DFT results

Compound, Space group, System, Method, Remark, Result
triclinic intermetallic Rh3CoNi3Al7, P1, -, AM05, -, density of states within about 0.4 eV of the Fermi level 0.508 states/eV per atom
tetragonal intermetallic HfPd4Zn5, P4/mmm, -, DFT-PBEsol, without LO-TO splitting, top optical phonon 202 cm-1
monoclinic K2C4N4IBr, C2/m, -, SCAN, doubtful: it includes the strain energy of another functional's geometry, energy of mixing from KC2N2I and KC2N2Br in the C2/m structure 0.800 meV/atom
orthorhombic zirconium molybdenum germanide (ZrMoGe), Pnma, "(001) face, 4.1 Å film", vdW-DF2, doubtful: it includes the strain energy of another functional's geometry, surface energy 1.66 J/m2
orthorhombic ordered Hf0.75Ti0.25Bi, Pmmn, "neutral vacancy on the Hf sublattice (next to 5 Bi, 3 Hf and 1 Ti), 32-atom cell, from the pure elements", rVV10, -, defect formation energy 2.02 eV
trigonal Pb3SSe2, P-3m1, "(11-20) face, 8.5 Å film", DFT-r2SCAN, -, ionization energy 4.76 eV
tetragonal manganese silver indium selenide (MnAgIn2Se4), I-42m, "P incorporated on the Se sublattice, 1 in 16", r²SCAN+rVV10, doubtful: it includes the strain energy of another functional's geometry, substitution energy 0.13 eV
trigonal Nb3V2CN4, P3m1, "Ta incorporated on the Nb sublattice (site 1 of 3), 1 in 12", DFT-r2SCAN, -, substitution energy -0.05 eV